First-principles data

compound; symmetry; theory; remark; result
NaMgAs; P4/nmm; r²SCAN; -; theoretical band gap 1.70 eV
V₄SiS₈; F4̄3m; r²SCAN; the magnetic order is undecided; "highest magnetic moment on any atom 1.36 μ_B; magnetic polarization J 0.00 T"
Ni₂HfO₅; P2₁/c; r²SCAN+U; the magnetic order is undecided; "highest magnetic moment on any atom 1.23 μ_B; magnetic polarization J 0.27 T; abs((N_↑ − N_↓)/(N_↑ + N_↓)) at EF 100 %; energy change from FM to the most stable non-FM ordering 1 meV per magnetic atom"
CuV2S4; F-43m; GGA-PBEsol; the magnetic order is undecided; magnetization M 0.00 μB per atom
Sc₂CSe; R3̄m; r²SCAN; -; magnetization M 0.00 μB per atom
In3WO6; P-1; HSE06; the magnetic order is undecided; magnetization M 0.00 μB per atom
Ta4Mn; R-3m; r²SCAN; -; "rigidity modulus 54 GPa; E 150 GPa"
Zn₂Ge₅(NH₂)₄S₁₀(110); I4̄; r²SCAN; -; surface energy 0.23 J m-2
WNF; P3; r²SCAN; -; cell volume per atom 11.9 Å^3/atom
Fe₂BeSi; I4/mmm; r²SCAN; -; magnetization M 0.00 μB per atom
TaSb₂₅Se₄₀; R3; r²SCAN+rVV10; -; cell volume per atom 30.3 Å^3/atom
LaTi4Pd2; P4/nmm; a learned potential, harmonic, on a structure that the potential relaxed and DFT didn't; -; "wavenumber of the lowest-lying q = 0 optical phonon computed with an ML potential (negative for an unstable mode) 49 cm⁻¹; ω_max(Γ) (MLIP, no LO-TO splitting) 296 cm⁻¹; phonon ω_min over cell-doubling q (ML potential, < 0 if imaginary) 17 cm⁻¹; largest imaginary phonon frequency from a machine-learning potential (given as negative, 0 if none) 0 cm⁻¹; MLIP maximum phonon frequency 304 cm⁻¹; ⟨ωph⟩ (ML potential) 165 cm⁻¹"
HfFe₃Ag₂As₄; P4/nmm; r²SCAN+rVV10; -; enthalpy of formation -0.21 eV atom⁻¹
ZnFe₂GeN₄; P222₁; r²SCAN; -; "highest magnetic moment on any atom 3.29 μ_B; magnetic polarization J 0.00 T"
La₂ZnNiS₅; Pbcm; r²SCAN+rVV10; -; cell volume per atom 21.7 Å^3/atom
BiScTe₃; Fddd; r²SCAN+rVV10; -; enthalpy of formation -0.82 eV atom⁻¹